DFT results

| Compound | Symmetry | System | Theory | Remark | Result |
|---|---|---|---|---|---|
| Zn and Sn co-doped wurtzite GaN (25% and 25% of cation sites, respectively) | - | stress-free, Ga24Zn12Sn12N48 SQS supercell, one configuration, monodomain | r²SCAN | not checked against measurements; the gap is narrow, which makes responses unsure | elastic constant C11 289 GPa; elastic constant C12 119 GPa; elastic constant C13 92 GPa; elastic constant C33 316 GPa; elastic constant C44 74 GPa |
| OH⁻-induced Si-Si cleavage of Si(OSiH3)(SiH3)2-SiH3 in water (a cluster model of the Si side of the Si/native oxide interface) | - | 3 extra explicit H2O, [etchant] = 1 M, associative pathway | ωB97M-V/C-PCM//B3LYP-D4 | this method missed its lab check | Gibbs energy barrier at 25 °C (largest rise from the reactants or any minimum reached first) 30.7 kJ/mol; log10 of the Eyring rate per bond in s⁻¹ (25 °C, 1 mol/L of etchant) 7.4 |
| H at an interstitial site in amorphous In-Sn oxide (In:Sn = 5:1 at. ratio) | - | site-averaged | HISS | a learned potential made the glass; not checked against measurements; some of its traps are shallow in r2SCAN, and may ionise in a larger cell | energy as a hydroxyl beside two trapped electrons less that as a hydride (charge -1) -0.44 eV |
| the reaction RuCl4* + Al* → RuCl3* + AlCl* on Ru(0001) precovered with 13.8 Al per nm² | - | 1.02 nm² cell | r2SCAN+rVV10//rev-vdW-DF2 | the same calculation in rev-vdW-DF2 missed its lab check on clean surfaces' barriers; the surface itself rearranges; the barrier may be too low, as DFT didn't follow the whole path | activation barrier from the separately adsorbed reactants 1.03 eV; energy of the transition state less that on the clean surface, both relative to the gas 1.18 eV |
| elementary step NiCl2(ads) + Si(ads) → NiCl(ads) + SiCl(ads) on Si-terminated NiSi2(111) at a precoverage of 15.6 Si nm⁻² | - | lateral cell area: 1.15 nm² | harmonic transition-state theory on r2SCAN+rVV10//rev-vdW-DF2 | the same calculation in rev-vdW-DF2 missed its lab check on clean surfaces' barriers; an adsorbed state may be short-lived; it may split as it lands; the surface itself rearranges; a lower path, on which other bonds change too, may exist; the path may rise further; only an estimate, as no saddle converged | log10 of the forward rate constant in s⁻¹ (200 °C, per site at unit coverages) 7.9; log10 of the forward rate constant in s⁻¹ (300 °C, per site at unit coverages) 8.7; log10 of the forward rate constant in s⁻¹ (400 °C, per site at unit coverages) 9.3 |
| ligand exchange in water ([Cd(H3SiO4)(H2O)5]⁺ + H3SiO4⁻ ⇄ [Cd(H3SiO4)2(H2O)4] + H2O) | - | ligand, in any protonation state: silicate | r2SCAN-D4/SMD//B3LYP-D4 with 12 explicit outer waters | the same calculation in ωB97M-V/SMD missed its lab check; the method's mean absolute error on like measurements is 2.9 log units | log10 of the binding constant at 25 °C 2.7 |
| gas-phase ligand exchange MoH2(EtCp)2 + SiH3N(CH3)2 → MoH(N(CH3)2)(EtCp)2 + SiH4 | - | - | PBE0-D3(BJ)//ωB97X-D3(BJ) | not checked against measurements; part of the path wasn't followed, so the barrier may be higher | activation enthalpy at 298 K (from separated reactants, singlet path) 205.5 kJ/mol |
| HfO2 | - | Hf recoil, monoclinic baddeleyite, a < b < c, β = 99°, bonded to 7 O, 192-atom supercell at 0 K, recoil along [-1 0.71 -0.52], 22° from pointing at a bonded neighbour, impact parameter 0.8 Å to the O atom 4.9 Å ahead, single trajectory at 32.6 eV recoil energy | RPBE on r2SCAN geometries | not checked against measurements | potential energy over the perfect crystal's (at the trajectory's highest frame) 23.31 eV |
| substrate-free Hf0.5Zr0.5O2 film with a thickness of 6 cation layers, cut parallel to the (111) plane of the polar Pca21 crystal | - | polar axis c, Hf and Zr in alternate planes, with 1 × (OH⁻ added on the positive face and H⁺ added on the negative face), doped with 2 N for O and 1 O vacancy per 45 Å² cell, dopants in the outermost cation layer at the polarization's negative face | LDA on r2SCAN+rVV10 geometries | the same calculation in r2SCAN+rVV10 missed its lab check; includes a lasting rearrangement of the host | segregation energy from the film's middle (negative if favorable) -0.577 eV per N |
| MgO | Fm-3m | Li on Mg's site next to a vacancy of Mg, charge 0, spin 1/2, about C2v symmetry, nucleus: O with 5 Mg at 2.00 to 2.06 Å, 3.07 Å from the atom with the most spin, mean of 2 alike | HSE06 | - | isotropic ¹⁷O hyperfine coupling a -3.00 MHz; axial ¹⁷O hyperfine coupling b (A∥ = a + 2b) -2.44 MHz; quadrupole coupling eQVzz/h of ¹⁷O 1.04 MHz; field-gradient asymmetry η 0.30; net spin on the atom (in its Voronoi cell) 0.013 electrons; net p spin on the atom (in its PAW sphere) 0.011 electrons |
| amorphous InGaZnO4 quenched at 3 K/ps | - | O atom (of those within 4 Å) whose 1s level changes most at an O vacancy holding one H (charge +1) | HSE06 ΔSCF on r2SCAN geometries | not checked against measurements; a learned potential made the glass; without the cell's charged background, about 0.2 eV higher per unit of positive charge; some sites include a lasting rearrangement of the glass | core-level O 1s binding-energy shift (relative to its element's mean in the defect-free film, mean over 24 sites) -0.04 eV; core-level O 1s binding-energy shift (relative to its element's mean in the defect-free film, lowest of 24 sites) -1.25 eV; core-level O 1s binding-energy shift (relative to its element's mean in the defect-free film, highest of 24 sites) 0.93 eV; core-level O 1s binding-energy shift (relative to its element's mean in the defect-free film, mean over the 4 sites where it's bonded to 1 In and 2 Ga) 0.37 eV; core-level O 1s binding-energy shift (relative to its element's mean in the defect-free film, mean over the 3 sites where it's bonded to 1 In, 1 Ga and 1 Zn) -0.26 eV |
| TiN | Fm-3m, No. 225 | V solute, chemical potentials bounded by the elemental phases or spontaneous vacancy formation, competing compounds not considered | optB86b-vdW on r2SCAN geometries | not checked against measurements | equilibrium activation energy of diffusion as an interstitial, from its most stable site (Ti-rich) 7.55 eV; equilibrium activation energy of diffusion as an interstitial, from its most stable site (N-rich) 10.06 eV |